r²SCAN+rVV10 run on tetragonal (P42/nmc) ZrO2 with Ba on 3.12% of the cation sites and compensating vacancies on 1.56% of the O sites, stress-free, one quasi-random Zr31BaO63 cell finished: mass per unit volume = 6.060 g cm⁻³